| crystal | symmetry | system | functional | distance from the Ir atom to its nearest neighbour, As (charge +2) [Å] | displacement of the Ir atom from the lattice site (charge +2) [Å] | distance from the Ir atom to its nearest neighbour, As (charge +1) [Å] | displacement of the Ir atom from the lattice site (charge +1) [Å] | distance from the Ir atom to its nearest neighbour, As (charge 0) [Å] | displacement of the Ir atom from the lattice site (charge 0) [Å] |
|---|---|---|---|---|---|---|---|---|---|
| ordered Ga<sub>0.875</sub>Al<sub>0.125</sub>As | F-43m | iridium dopant on an aluminum site, ordered alloy | HSE06 | 2.36 | 0.05 | 2.37 | 0.03 | 2.37 | 0.18 |